Computed values

* α-Al2O3 (R-3c, No. 167), (C_Al–Ga_Al) defect complex, C1 geometry, q = +2: HSE06 at r2SCAN's lattice average distance between the defect C atom and 3 neighboring O atoms 1.291 Å